Calculated properties

BBr6I2NdY (P1, triclinic)
functional: DFT-HSE06
remark: 4f levels left out
calculated smallest valence-to-conduction band separation at the same k-point: 3.55 eV
bandgap calculated with spin–orbit coupling (SOC): 3.39 eV

As4Fe3Mn (Pm, monoclinic)
functional: DFT-r2SCAN
net spin moment: 0.13 Bohr magnetons per atom

MoNiO4 (R-3, rhombohedral)
functional: r²SCAN+U+rVV10
bulk modulus B: 53 GPa

CuNaTe (P2_13, cubic)
functional: r²SCAN+rVV10
mass density: 4.58 g/cc
E_coh: 3.06 eV atom⁻¹

CrSb2O6 (P-3)
functional: r²SCAN+U
mass density: 6.20 g/cc
E_compound − E_competing phases: 98 meV per atom

BaRu2Sb2 (P4/nmm, tetragonal)
functional: r²SCAN+rVV10
ΔHf: -0.41 eV atom⁻¹

AlCaCdFeO5 (P2_12_12_1, orthorhombic)
functional: DFT-r2SCAN
bulk modulus B: 147 GPa

CuLi7O16Si4Sr4 (P-4, tetragonal)
functional: the study of doping limits (r²SCAN, against HSE06's band edges)
EF − EV at the p-type doping limit: -0.92 eV
CBM energy minus n-type Fermi-level pinning energy: 3.85 eV

CaMn2O4 (Fdd2, orthorhombic)
functional: r²SCAN+U
ΔHf: -2.42 eV atom⁻¹

NiAs-type MgSe
functional: HSE06 with spin-orbit coupling
calculated E_gap: 3.22 eV
experiment: MgSe (zinc blende, F-43m): band gap 4.05 eV (300 K)

γ-O2Te (P2_12_12_1, orthorhombic)
functional: DFT-r2SCAN
mass density: 5.58 g/cc
E_compound − E_competing phases: -64 meV per atom
E_coh: 3.71 eV atom⁻¹
experiment: O2Te (P41212): cohesive energy 241.8 kcal/mol; O2Te (phase not stated): density 5.91 g/cm³ (one of two forms listed, form not named)

Ni5O6 (C2/m, monoclinic)
functional: DFT-HSE06
maximum on-site magnetic moment: 1.67 μ_B
μ0M: 0.00 T
ferromagnetic stabilization energy relative to the lowest competing magnetic order: -56 meV per magnetic atom

BIr2 (P6_3/mmc, hexagonal), (10-11) slab
functional: DFT-r2SCAN
surface energy per unit area: 2.17 J/m²

FLiSiSr2 (Pmma, orthorhombic)
functional: HSEsol
mass density: 3.01 g/cc
E_compound − E_competing phases: 122 meV per atom

HgIn31O48 (P-1, triclinic)
functional: DFT-r2SCAN
remark: the magnetic order is undecided
maximum on-site magnetic moment: 0.22 μ_B
μ0M: 0.01 T
ferromagnetic stabilization energy relative to the lowest competing magnetic order: 0.0 meV per magnetic atom

Al3La2Ru (P6_3/mmc, hexagonal)
functional: DFT-r2SCAN
G-modulus: 48 GPa
Young's modulus of elasticity: 120 GPa

LaO7Sr2V2 (I4/mmm, tetragonal)
functional: DFT-r2SCAN
mass density: 5.82 g/cc
E_compound − E_competing phases: 7 meV per atom
E_coh: 6.22 eV atom⁻¹
DOS at EF: 0.27 per eV per atom

Gd2MoO6 (C2/c), (42-1) surface
functional: DFT-r2SCAN
remark: about 1.6 eV more on a face of like energy
EA (semi-local DFT): 3.93 eV
ionization potential (semilocal DFT): 6.34 eV

Ti8CN2 (C2/m), neutral N vacancy, N-rich
functional: DFT-r2SCAN
E_form: 4.42 eV

Be9Cu8PbPd2 (P4/nmm, tetragonal)
functional: DFT-r2SCAN
mass density: 7.45 g/cc
E_coh: 3.97 eV atom⁻¹
DOS at EF: 0.247 per eV per atom

Ga2P4SiZn (I-42m, tetragonal)
functional: G₀W₀@r²SCAN
calculated minimum direct gap minus fundamental gap from G0W0, excluding exciton binding: 0.00 eV

SrCaSeS (R3m), (21-34) surface
functional: r²SCAN+rVV10
surface energy per unit area: 0.83 J/m²

ScMoO3 (R-3)
functional: r²SCAN+U
maximum on-site magnetic moment: 1.73 μ_B
μ0M: 0.00 T
ferromagnetic stabilization energy relative to the lowest competing magnetic order: -169 meV per magnetic atom

Pt2GeSi (P21/m), (001) surface, sites: 2
functional: the study of adsorption in the RPA (on RPBE's orbitals and structures)
RPA site energy difference for adsorbed H (atop minus most favorable other site): -0.30 eV